At the GGA-PBEsol level, the tungsten vanadium carbide WVC (P-3m1) shows a lowest zone-center optical phonon frequency (negative if imaginary) of 81.90 1/cm, an ab-plane electron-phonon resistivity at room temperature of 12.35 μΩ cm, a c-axis ρ_e-ph at room temperature of 9.748 μΩ cm, an e-ph coupling constant of 0.303 and a conduction-electron mean free path at room temperature of 8.807 nm.
At the r²SCAN level, LuAgSSe (R-3m) shows a ΔE_f of -1.38 eV per atom.
According to r²SCAN, ZnCd5S2Te4 (P3m1) has a D_calc of 5.420 g cm⁻³, an average distance from each atom to its closest neighbor of 2.638 Å, a cell parameter a of 4.420 Å, a lattice parameter c of 21.76 Å and an average nearest-neighbor distance at the 4-coordinate Zn site of 2.604 Å.
At the r2SCAN+D3(BJ) level, MgNbVO2F8 (Cm) shows an average volume per atom of 14.7 Å³/atom.
At the HSE level, In3GaP3Sb (R3m) shows an average volume per atom of 26.4 Å³/atom.
According to HISS, intermetallic Hf5Mo (Cmmm) (remark: without LO-TO splitting) has a highest-frequency Γ mode without LO–TO splitting of 216 1/cm.
At the HSE level, the molybdenum sulfide MoS2 (R-3m) (in the HfS2 lattice) shows a density of states within about 0.2 eV of the Fermi energy of 0.577 states/eV per atom, a spin polarization around the Fermi energy of 100 % and a largest local magnetic moment (spin contribution) of 1.848 μB.
According to GGA-PBEsol, Zr3NiAgCuAl3 (P-6) has a calculated energy gap of 0.00 eV.
According to GGA-PBEsol, intermetallic NbWIr2 (Pmmm) has a Poisson's ratio (Voigt–Reuss–Hill average) of 0.287, a longitudinal wave speed c_L in a polycrystal of 5.415 km/s, a v_t (polycrystal) of 2.959 km/s and a Debye temperature derived from elastic moduli of 397.3 K.
According to GGA-PBEsol, the lithium lutetium bromide Li3LuBr6 (R3) has a ΔE_f of -1.78 eV per atom.
According to HSE, In4Pd4BiSb3 (P-43m) (remark: without LO-TO splitting) has a highest-frequency Γ mode without LO–TO splitting of 163 1/cm.
According to HSE, Sn3Ge2C (I-4m2) (under uniaxial strain of +2% in the [001] direction, other dimensions fixed) has a calculated energy gap of 0.00 eV.
According to GGA-PBEsol, intermetallic BaLa2Ni (R3m) (remark: without LO-TO splitting) has a highest-frequency Γ mode without LO–TO splitting of 149 1/cm.
According to r²SCAN, the barium magnesium antimonide BaMgSb (I4/mmm) has an average volume per atom of 33.0 Å³/atom.
According to r2SCAN+rVV10, TaGaSeCl4 (C2) (remark: doubtful) has an average electron effective mass of 1.86 m0.
At the WC level, GeBiF5 (C2/c) (in the SnBiF5 lattice) shows a calculated energy gap of 2.73 eV.